Calculated properties

We ran PBEsol on HgBa₂CuO₄ [#123] (under uniaxial strain of +1.5% in the [100] direction, other dimensions fixed) and found that its D(E) averaged from about 0.2 eV below to about 0.2 eV above EF is 0.091 states/eV per atom and its strain energy Es is 1.441 meV per atom. When ordered Mg₂Sn₀.₅Si₀.₅O₄ [#10] (under 12 GPa pressure) is calculated with PBE, the calculated direct band gap is 3.925 eV. When ordered WS₁.₅Te₀.₅ [#44] is calculated with B3LYP, the calculated bandgap is 1.15 eV. We ran CHGNet 0.3.0 (machine-learned potential) on TaNbO₅ [#6] ((010) plane strained biaxially by -1%) (remark: doubtful) and found that its strain energy Es is 4.327 meV per atom and its mean in-plane normal stress in the tension-positive convention is -5.236 GPa. We ran r2SCAN+D3(BJ) on calomel (HgCl) ((100) plane strained biaxially by -1%) (remark: doubtful) and found that its hole effective mass mh* harmonically averaged over directions is 1.149 m0. We ran LDA (VWN) on Co₅Pt₃Pd₂ [#10] (ferromagnetic configuration) and found that its D(E) averaged from about 0.4 eV below to about 0.4 eV above EF is 1.257 states/eV per atom, its near-EF spin polarization is -57.54 % and its largest on-site spin moment is 1.821 μ_B. We ran PBEsol on KInSn₂O₆ [#121] (under 4 GPa pressure) and found that its volume per atom is 12.8 Å^3/atom. When AlGaO₃ [#8] is calculated with PBE, the crystallographic density Dx is 4.664 g/cm^3, the nearest-neighbor distance averaged over all atoms is 1.842 angstrom, the unit-cell edge length a is 12.19 angstrom, the unit-cell parameter b is 3.010 angstrom, the lattice constant c is 5.789 angstrom and the lattice parameter β (conventional cell) is 103.9 °. When ZrW₂Mo [#10] (under 10 GPa pressure) is calculated with LAK, the D(E) averaged from about 0.2 eV below to about 0.2 eV above EF is 0.752 states/eV per atom and the average Fermi velocity is 4.939 10⁵ m/s. We ran LDA on W2Mo2SeTe7 [Pm] (remark: doubtful: it includes the strain energy of another functional's geometry) and found that its formation energy from the elements is -0.19 eV per atom. We ran PET-OMat-S (machine-learned potential) on ZrNbN₂ [#123] and found that its lowest zone-center optical phonon frequency (negative if imaginary) is 47.35 cm-1. When Ta5VC3N3 [Imm2] is calculated with PET-OMat-S (machine-learned potential), the formation energy from the elements is -0.70 eV per atom. We ran WC on ordered Sn₀.₂₅Si₀.₇₅O₂ [#160] (remark: doubtful: it includes the strain energy of another functional's geometry) and found that its formation energy from the elements is -2.32 eV per atom. We ran PBE0@PBE on ZnCd₂WN₄ [#7] ((001) plane strained biaxially by +1.5%) and found that its calculated direct band gap is 3.233 eV. We ran SCAN on WVS₄ [#187] and found that its net spin moment is 0.16 Bohr magnetons per atom. We ran PBEsol on a two-dimensional structure of MoTe₂ and found that its nearest-neighbor distance averaged over all atoms is 2.706 angstrom, its z_max − z_min of the atomic positions is 3.611 angstrom, its unit-cell edge length a is 3.491 angstrom and its average Mo-site bond length (6 nearest neighbors) is 2.706 angstrom.